Calculated properties

L12-ordered Fe3Au by DFT (LDA) (remark: doubtful) → mean Fermi velocity 3.035 10⁵ m/s